First-principles data

## Co₂ClF₃ (space group R3̄m, No. 166)
r2SCAN+U+rVV10 results
net magnetic moment: 0.00 μB/atom

## ordered Ga₀.₅Al₁.₅O₃ (space group R3, No. 146)
r2SCAN results
net magnetic moment: 0.00 μB/atom

## NaFeO₃ (space group R3̄, No. 148)
r2SCAN results
net magnetic moment: 0.00 μB/atom

## ScMg3Pd4BiTe3 (space group P-43m)
r2SCAN+rVV10 results
net magnetic moment: 0.00 μB/atom

## Y₂ZrGeSe₆ (space group P2₁/m, No. 11)
r2SCAN+rVV10 results
net magnetic moment: 0.00 μB/atom

## Mn₆FeIr₃Ga₂ (space group I4̄m2, No. 119)
r2SCAN results
net magnetic moment: 0.23 μB/atom

## Li₃ScNi₂ (space group Cm, No. 8)
r2SCAN results
net magnetic moment: 0.00 μB/atom

## LaGdO₂ (space group R3̄m, No. 166)
r2SCAN results
net magnetic moment: 0.00 μB/atom